Computed values

Calculations on the (111) surface plane of orthorhombic LaNiSi2 (space group Cmcm) (non-spin-polarized) with r²SCAN yield a γ_surf of 1.3 J/m2.
With r²SCAN, we obtain for the (100) surface of SrCdGa3 (space group I-4m2) a γ_surf of 0.8 J/m2.
Calculations on the (100) surface plane of orthorhombic Ti3SnO8 (space group Cmmm) with r²SCAN yield a γ_surf of 0.7 J/m2.
Calculations on the (01-11) surface plane of trigonal Ba3O2Br (space group P-3m1) with r²SCAN yield a γ_surf of 0.3 J/m2.
Calculations on the (107) surface plane of tetragonal Ta2W3 (space group I4/mmm) with r²SCAN yield a γ_surf of 3.3 J/m2.
With r²SCAN, we obtain for the (11-1) surface plane of triclinic PbTi7O16 (space group P1) a γ_surf of 1.0 J/m2.
Calculations on the (110) surface plane of orthorhombic SiB3 (triboron silicide) (space group Imma) with r²SCAN yield a γ_surf of 2.0 J/m2.
With r2SCAN+rVV10, we obtain for the (001) surface plane of orthorhombic BaAu2SnS4 (space group C2221) a γ_surf of 0.5 J/m2.
Calculations on the (001) surface plane of tetragonal TaMnPt6 (space group P4/mmm) with r²SCAN yield a γ_surf of 2.1 J/m2.
With r2SCAN+U, we obtain for the (110) surface plane of tetragonal spinel cupric chromite a γ_surf of 1.5 J/m2.
With r²SCAN, we obtain for the (112) surface plane of orthorhombic Y2NbCo2 (space group Immm) a γ_surf of 1.5 J/m2.
Calculations on the (1-10) surface plane of triclinic BaGa2GeS6 (BGGS) (space group P1) with r²SCAN yield a γ_surf of 0.5 J/m2.
With r²SCAN, we obtain for the (0001) surface plane of hexagonal Ba3Ta6Si4O26 (space group P-62m) a γ_surf of 0.9 J/m2.
With r²SCAN, we obtain for the (101) surface of BaZnAsF (space group P4/nmm) a γ_surf of 0.6 J/m2.
With r²SCAN, we obtain for the (101) surface plane of tetragonal AgGaO2 (silver gallate) (space group I-42d) (remark: perhaps lowered by a distortion) a γ_surf of 1.2 J/m2.
With r²SCAN, we obtain for the (201) surface plane of monoclinic YZr4N4 (space group C2/m) a γ_surf of 1.6 J/m2.
Calculations on the (01-12) surface of AuAlO2 (space group R-3m) with r²SCAN yield a γ_surf of 1.0 J/m2.
Calculations on the (011) surface plane of orthorhombic Al2CTe (space group Pna21) with r²SCAN yield a γ_surf of 1.1 J/m2.
With r²SCAN, we obtain for the (010) surface plane of monoclinic Cs8Hg7TiH8F48 (space group Cm) a γ_surf of 0.2 J/m2.
With r²SCAN, we obtain for the (10-14) surface of Y2CoNi5 (space group R3m) a γ_surf of 1.7 J/m2.
Calculations on the (101) surface plane of monoclinic Sc5S7 (space group C2/m) with r2SCAN+rVV10 yield a γ_surf of 0.8 J/m2.
With r2SCAN+rVV10, we obtain for the (110) surface plane of triclinic BiAu3(NO2)4(NO3)16 (space group P-1) (remark: perhaps lowered by a distortion) a γ_surf of 0.2 J/m2.
With r2SCAN+rVV10, we obtain for the (11-20) surface of Cs6OCl4 (space group R-3c) a γ_surf of 0.2 J/m2.
Calculations on the (10-10) surface plane of hexagonal Zr5Sn3S (space group P63/mcm) with r²SCAN yield a γ_surf of 1.7 J/m2.
With r²SCAN, we obtain for the (116) surface plane of tetragonal SrMg3Zn12Te16 (space group I-4m2) a γ_surf of 0.5 J/m2.
Calculations on the (11-2) surface of Zr2CuGa3 (space group Cm) with r2SCAN+rVV10 yield a γ_surf of 1.9 J/m2.
With r²SCAN, we obtain for the (001) surface plane of monoclinic SiTeS (space group C2/m) a γ_surf of 0.0 J/m2.
Calculations on the (112) surface plane of cubic Y8WNi8Bi7 (space group F-43m) with r²SCAN yield a γ_surf of 1.2 J/m2.
With r²SCAN, we obtain for the (11-2) surface of Nb2NiSi2 (space group C2/m) (no spin) a γ_surf of 2.4 J/m2.
Calculations on the (001) surface plane of tetragonal YPd5Al2 (space group I4/mmm) with r²SCAN yield a γ_surf of 1.6 J/m2.
With r²SCAN, we obtain for the (001) surface plane of tetragonal Sc16RhAl47 (space group I4/mmm) a γ_surf of 1.5 J/m2.
Calculations on the (10-1) surface plane of monoclinic ordered Ga1.75Al0.25Se5 (space group Cm) with r2SCAN+rVV10 (remark: may be polar) yield a γ_surf of 0.2 J/m2.